DFT results

formula & space group & system & functional & remark & result \\
\hline
tetragonal GeMg$_{4}$O$_{8}$Si & I-4 & - & rigid-ion Morse (force field) & - & arithmetic mean of the Voigt and Reuss shear moduli 33.19 GPa; Young's modulus (Voigt–Reuss–Hill average) 90.68 GPa; frequency of the highest optical mode at Γ in the computed cell 888.0 cm-1; energy of mixing ΔE$_{mix}$ (reference states: Mg$_{2}$SiO$_{4}$ and Mg$_{2}$GeO$_{4}$, both in space group I-42d) 4.611 meV per atom; Voigt-Reuss-Hill Poisson ratio ν$_{VRH}$ 0.366 \\
monoclinic InLaSe$_{2}$ & P2$_{1}$ & - & PBEsol & doubtful: it relaxed to a cell whose proportions differ from the given one's by over 8% & atomic volume 26 Å³/atom \\
hexagonal BaMgOPo & P6$_{3}$mc & under biaxial strain of +1% in the (0001) plane & HSE06 & - & lowest optical-branch frequency at the BZ center (negative for an imaginary mode) 35.86 cm-1 \\
tetragonal Cd$_{2}$Mg$_{3}$Rh & P4/mmm & - & PET-OMAD-S (machine-learned potential) & - & C$_{44}$ 47.81 GPa; Voigt-Reuss-Hill Poisson ratio ν$_{VRH}$ 0.291; speed of sound (longitudinal, polycrystalline) 4.212 km s⁻¹; speed of sound (shear waves, polycrystal) 2.288 km s⁻¹; θ$_{D}$^el 288.9 K \\
VCu3 & Fm-3m & - & HSEsol & - & calculated bandgap energy 0.0 eV \\
chalcopyrite AlLiTe$_{2}$ & - & - & CAM-B3LYP & - & calculated bandgap energy 5.8 eV \\
hexagonal PdSbSr & P-6m2 & +3% uniaxial deformation along [1-100] & r2SCAN & without LO-TO splitting & highest-frequency Γ mode without LO–TO splitting 185 cm-1 \\
rhombohedral Hg$_{3}$Mg$_{2}$S$_{5}$ & R-3m & - & PBEsol & - & ΔE$_{f}$ -0.6 eV per atom \\
InAu2ZnAl & P3m1 & - & HSE06 & - & lowest optical-branch frequency at the BZ center (negative for an imaginary mode) 41.81 cm-1 \\
Cu2AlGaSTe3 & P1 & - & LDA & doubtful: it includes the strain energy of another functional's geometry & ΔE$_{f}$ -0.4 eV per atom \\
monoclinic K$_{3}$RbSe$_{4}$Zn$_{2}$ & Cm & - & PET-MAD-S 1.6 (machine-learned potential) & - & ΔE$_{f}$ -1.2 eV per atom \\
rhombohedral CsF$_{6}$Os & R-3m & - & HSE06 & - & ΔE$_{f}$ -2.3 eV per atom \\
hexagonal Cr$_{3}$Ta$_{4}$ & P6/mmm & - & r2SCAN & - & lattice parameter a 4.865 Å; unit cell dimension c 5.237 Å; density ρ 13.61 g/cm³; average nearest-neighbor distance 2.587 Å; smallest first-neighbour distance of chromium 2.433 Å; longest Cr bond length in the first coordination shell 2.433 Å \\
monoclinic Al$_{2}$CuTi$_{3}$ & P2/m & - & PET-OMat-S (machine-learned potential) & without LO-TO splitting & highest-frequency Γ mode without LO–TO splitting 337 cm-1 \\
hexagonal At$_{2}$HLa & P6$_{3}$/mmc & - & rVV10 & without LO-TO splitting & highest-frequency Γ mode without LO–TO splitting 815 cm-1 \\
trigonal Nb$_{2}$S$_{8}$TaZr & P3m1 & - & rVV10 & - & atomic volume 21 Å³/atom \\